DFT results

Q: What does r²SCAN give for P on Si's site with added H near the interface of nitrided SiO2 on the polar faces of 4H-SiC (nitrided SiO2/4H-SiC interface 1 (Si face, (0001)), 5.8 Å into the 4H-SiC) (remark: one site in one model; a metastable level in HSE06; the passivant doesn't stay bonded at the defect; the same calculation in HSE06 missed its lab check)?
A: The defect level (+2/+1) above E_V of 4H-SiC is 1.12 eV.